{"formula": "amorphous 55Al₂O₃·45TiO₂", "xc": "r2SCAN+rVV10", "remark": "a learned potential made the glass", "density [g/cm³]": 3.46}
{"formula": "a-Si₄₅Te₅₅", "xc": "r2SCAN+rVV10", "remark": "a learned potential made the glass; its conductivities tend to be high", "Cahill-Pohl minimum thermal conductivity at 300 K [W/(m K)]": 0.30, "Cahill-Pohl minimum thermal conductivity at high temperature [W/(m K)]": 0.31, "longitudinal speed of sound [km/s]": 2.65, "transverse speed of sound [km/s]": 1.50}